- monoclinic MgZn₅Se₆ (Cm, no. 8): PBEsol volume 23 Å³/atom
- monoclinic Ag₂In₂TeSe₃ (C2, no. 5): r2SCAN+D3(BJ) volume 29 Å³/atom
- rhombohedral Mg₂STe (R3m, no. 160): PBEsol volume 28 Å³/atom
- tetragonal Pt₂AgAu₅ (I4/mmm, no. 139): PET-OMAD-S (machine-learned potential) volume 16 Å³/atom
- tetragonal Ta₇Ir (I4/mmm, no. 139): r2SCAN+rVV10 volume 17 Å³/atom
- monoclinic BeMg₃Te₄ (Cm, no. 8), ε_[010] = -1.5%, uniaxial: PBEsol volume 30 Å³/atom
- tetragonal YRu₂P₂ (I4/mmm, no. 139): LDA volume 15 Å³/atom
- tetragonal Si₃GeSn₂ (I4̄m2, no. 119), (001) plane strained biaxially by +1%: PBEsol volume 25 Å³/atom